## TiCrP (space group P-62m, #189)
r2SCAN results
resistivity times mean free path along worst axis: 40.4 ×10⁻¹⁶ Ω m²
spin polarisation of current: -42 %